{"compound": "orthorhombic ScGe2NbO6", "space_group": "No. 38", "method": "PBEsol", "remark": "without LO-TO splitting", "ω_max(Γ) [1/cm]": 742}
{"compound": "tetragonal SnGeSi4", "space_group": "No. 119", "system": "(001) in-plane biaxial strain of -1.5%", "method": "PBEsol", "strain energy [meV atom⁻¹]": 4.613, "average in-plane stress (σ_xx + σ_yy)/2 (tensile > 0) [GPa]": -2.178}